First-principles data

r2SCAN+rVV10 gives monolayer SnS in the SnS-type structure (at +2% strain along the zigzag axis with the other axis held, uniform polarization reversal at fixed lattice, at the transition state) (remark: not checked against measurements) a distance from 5-fold coordinated tin to the nearest sulfur atom of 2.54 angstrom and a longest Sn–S bond distance at the 5-coordinate Sn site of 3.27 angstrom.